Formula; System; Functional; Total aluminum spin population [electrons]; Total boron spin population [electrons]; Total nitrogen spin population [electrons]
AlN (aluminium nitride); B_Al-N_i complex, q = +2, S = 1/2, approximate Cs symmetry; HSE; 0.09; -0.01; 0.92